At the HSE06 level, Hf3ZrSe8 in C2/m (-1% biaxial strain in the (100) plane) shows a computed band-gap energy of 0.93 eV.

According to r²SCAN, HfTaGe2 in P4/mmm has a computed band-gap energy of 0.00 eV.

At the vdW-DF-C09 level, TaWS2Se2 in P3m1 (at 1.5 GPa) shows a computed band-gap energy of 0.00 eV.

According to r2SCAN+D3(BJ), As2 Ga3 N1 in P3m1, no. 156 has a computed band-gap energy of 0.00 eV.

According to HSE06, NbSe2F in Amm2 (at 8 GPa) (remark: doubtful: the step to a band edge, which was taken from another method's bands, may not hold here) has a computed band-gap energy of 0.00 eV.

At the GW (G₀W₀@PBE) level, antifluorite Li2Te (2 GPa) shows a computed band-gap energy of 3.69 eV.

According to HSE06@PBE, cubic CdTe has a computed band-gap energy of 1.43 eV. In experiments on it, the band gap is 1.5 eV (zinc blende).

According to RPBE, S5 Se3 Ta2 W2 in Cm, no. 8 (+3% (100) biaxial strain) has a computed band-gap energy of 0.00 eV.

At the SCAN level, H1 P1 Zn2 in P-6m2, no. 187 (4 GPa) shows a computed band-gap energy of 0.00 eV.

At the GW (G₀W₀@PBE) level, Hf1 O4 Zr1 in P-4m2, no. 115 shows a computed band-gap energy of 5.85 eV.

At the SCAN level, ScAl2 in Fd-3m (on the lattice of YAl2) shows a computed band-gap energy of 0.00 eV. Experimentally, unstrained ScAl2 (C15 (Cu2Mg type), Fd-3m) has a band gap of 0 eV (a metal, no gap).

At the HSE06@PBE level, Ca1 O4 Zn3 in I-42m, no. 121 shows a computed band-gap energy of 3.16 eV.

According to PBE0, Al4 As2 P1 Sb1 in I-4, no. 82 (+2.4% (001) biaxial strain) has a computed band-gap energy of 2.23 eV.

At the PBEsol level, Li2 Mo1 O6 Re1 in R-3, no. 148 shows a computed band-gap energy of 0.00 eV.

At the HSE06@PBE level, Hf1 S4 Sn1 in P-3m1, no. 164 (+0.8% (0001) biaxial strain) shows a computed band-gap energy of 1.76 eV.

According to PBE, Ba1 Cu2 O4 Pb1 in Amm2, no. 38 has a computed band-gap energy of 0.00 eV.